Calculated properties

ScGa2AlN4 in Pm by PBEsol (remark: doubtful) → direction-averaged hole mass m_h (harmonic mean) 0.589 m0
SrO (strontium oxide) in P4/nmm, tetragonal by r²SCAN+rVV10 (remark: doubtful) → direction-averaged hole mass m_h (harmonic mean) 1.470 m0
ZrHf₂SiO₈ in I-4m2, tetragonal, (001) biaxial strain, ε = +0.75% by vdW-DF-cx → direction-averaged hole mass m_h (harmonic mean) 3.256 m0
Ga3PAs2 in P3m1, +0.75% shear strain between [0001] and [1-100] by PBE → direction-averaged hole mass m_h (harmonic mean) 0.088 m0, energy relative to the unstrained structure 0.157 meV atom⁻¹, shear stress τ 0.292 GPa
W₄SeS₇ in Cm, monoclinic, (100) biaxial strain, ε = -2% by PBE+D3(BJ) → direction-averaged hole mass m_h (harmonic mean) 0.759 m0, energy relative to the unstrained structure 13.81 meV atom⁻¹, average in-plane stress (tensile positive) -6.326 GPa
Ge₄SeTe₃ in C2/m, monoclinic by GLLB-SC (remark: doubtful) → direction-averaged hole mass m_h (harmonic mean) 0.041 m0
Cs4ZrGeCl12 in R-3m by LDA (remark: doubtful) → direction-averaged hole mass m_h (harmonic mean) 2.200 m0
KMgP (potassium magnesium phosphide) in P4/nmm, tetragonal by PBEsol (remark: doubtful) → direction-averaged hole mass m_h (harmonic mean) 0.734 m0
SnS2, sheet, +1% biaxial strain in its plane by TPSS → direction-averaged hole mass m_h (harmonic mean) 0.491 m0, energy relative to the unstrained structure 1.568 meV atom⁻¹, average in-plane stress σ_2D (+ tensile, − compressive) 0.835 N/m
Ga5P2As3 in I-4m2, -2.4% biaxial strain in the (001) plane, other dimensions held by LDA → direction-averaged hole mass m_h (harmonic mean) 0.157 m0, energy relative to the unstrained structure 15.46 meV atom⁻¹, average in-plane stress (tensile positive) -4.967 GPa
YSc2InN4 in I-4m2 by rVV10 → direction-averaged hole mass m_h (harmonic mean) 0.424 m0
Al₃Ga₂P₄As in R3m, rhombohedral by PBE → direction-averaged hole mass m_h (harmonic mean) 0.287 m0